Computed values

[GFN1-xTB (tight binding)] WMo₃S₂Se₆ in Cm, neutral Mo monovacancy (site 3 of 3), 24 atoms/cell (remark: doubtful: it relaxed to a cell whose proportions differ from the given one's by over 8%): calculated gap between filled and empty levels = 0.133 eV
[HSE06@PBE] Ge₃Si₃N₈ in R3, C at the N position (next to 1 Ge and 2 Si), C doping level: 6.25%: calculated gap between filled and empty levels = 2.214 eV, net spin moment of the cell = 1 μB, largest spin moment on one atom = 0.225 μB
[AM05] Co₂GeSi in P2₁: calculated gap between filled and empty levels = 0.000 eV
[PBEsol] CuAu-type InGaAs₂, Sn at the Ga position, substitution level 1/8: calculated gap between filled and empty levels = 0.000 eV
[PBE] In2ScN3 in Cmc21, neutral Sc vacancy, 24-atom cell: calculated gap between filled and empty levels = 0.077 eV
[PBEsol] In₆P₃As₂Sb in P4̄m2, neutral In-on-As antisite, 24 atoms/cell: calculated gap between filled and empty levels = 0.000 eV
[rev-vdW-DF2] Mo4S3Se4Te in P3m1: calculated gap between filled and empty levels = 0.094 eV
[PBE] Ge₃Si in P4̄m2, P at the Si position, substitution level 1/8: calculated gap between filled and empty levels = 0.000 eV
[PBEsol] SiGe in P3m1, neutral Ge monovacancy (next to 4 Ge), 24 atoms/cell: calculated gap between filled and empty levels = 0.000 eV
[HSE06@PBE] zinc metastannate in C2/m, N at the O position (next to 2 Sn and 1 Zn), N doping level: 16.7%: calculated gap between filled and empty levels = 1.419 eV, net spin moment of the cell = 1 μB, largest spin moment on one atom = 0.280 μB
[r²SCANh] SnGeS₃Se in P1, Cl at the S position (site 1 of 3), substitution level 1/18: calculated gap between filled and empty levels = 1.271 eV, net spin moment of the cell = 1 μB, largest spin moment on one atom = 0.162 μB
[PBEsol] TiSiC₂ in P3m1, Bi at the Si position (site 1 of 3), Bi doping level: 16.7% (remark: doubtful: the moment doesn't fit the electron count, so bands are partly filled on this k-mesh): calculated gap between filled and empty levels = 0.000 eV
[LDA] Hf₃TiSi₂C₆ in P31m, Al at the Si position, substitution level 1/6: calculated gap between filled and empty levels = 0.000 eV
[HSEsol] Pb₃ZrTi₂O₉ in Pmm2, Ag at the Pb position (site 2 of 2), substitution level 1/6: calculated gap between filled and empty levels = 1.712 eV, net spin moment of the cell = 1 μB, largest spin moment on one atom = 0.394 μB
[PBEsol] In₂GeSiO₇ in Cm, N at the O position (site 1 of 5), substitution level 1/21: calculated gap between filled and empty levels = 0.800 eV
[PBEsol] BaMn2Sb2 in I4/mmm, neutral Sb vacancy, 25-atom cell (remark: doubtful: the moment doesn't fit the electron count, so bands are partly filled on this k-mesh): calculated gap between filled and empty levels = 0.000 eV
[PBE] RbNa2BO3 in Pmmn, H substituting for O (5-fold site), 16.7% H: calculated gap between filled and empty levels = 0.000 eV
[rSCAN] GaAl2As3 in P3m1, neutral As-on-Ga antisite, 24-atom cell: calculated gap between filled and empty levels = 0.191 eV
[PBE] Co₄GeSi₃ in R3, neutral Co-on-Ge antisite, 32 atoms/cell: calculated gap between filled and empty levels = 0.000 eV
[PBE0@PBE] GeSi3O8 in C2, neutral Si vacancy (site 2 of 2), 24-atom cell: calculated gap between filled and empty levels = 2.783 eV, net spin moment of the cell = 4 μB, largest spin moment on one atom = 0.560 μB
[rev-vdW-DF2] BiSbSeTe₂ in C2/m, Br at the Te position (next to 1 Bi and 2 Sb), Br doping level: 12.5%: calculated gap between filled and empty levels = 0.000 eV
[PBE+U] CdZn3O4 in P3m1, N substituting for O (site 1 of 4), 25% N: calculated gap between filled and empty levels = 0.000 eV
[rev-vdW-DF2] boron arsenide in P6̄m2, Ge at the As position (site 1 of 2), Ge doping level: 12.5%: calculated gap between filled and empty levels = 0.000 eV
[PBE0] beta-Ge3N4 in P63/m, Bi substituting for Ge, 1 in 12: calculated gap between filled and empty levels = 0.000 eV
[PBE+D3(BJ)] WMoSe4 in P-6m2, neutral Se interstitial, 24-atom cell: calculated gap between filled and empty levels = 0.000 eV
[r²SCAN] half-Heusler ScPdSb, neutral Cu interstitial, 24 atoms/cell: calculated gap between filled and empty levels = 0.000 eV
[PBE] Ga2Al6SiN7 in Pm, far pair (remark: doubtful: the moment doesn't fit the electron count, so bands are partly filled on this k-mesh): calculated gap between filled and empty levels = 0.000 eV
[LDA] Ge₂Si in Pmn2₁, neutral Si monovacancy (site 1 of 2), 24 atoms/cell: calculated gap between filled and empty levels = 0.000 eV
[r²SCAN] Sn₂Si₇C in P1: calculated gap between filled and empty levels = 0.000 eV
[PBE+D3(BJ)] Pt₂SSe₂Te, In at the Pt position (next to 3 Se and 3 Te) in a sheet, substitution level 1/8: calculated gap between filled and empty levels = 0.000 eV
[LDA] zinc-blende indium antimonide, Mg at the In position, substitution level 1/16: calculated gap between filled and empty levels = 0.000 eV
[LAK] RuPtGeSi in P2₁, neutral Si monovacancy, 32 atoms/cell: calculated gap between filled and empty levels = 0.000 eV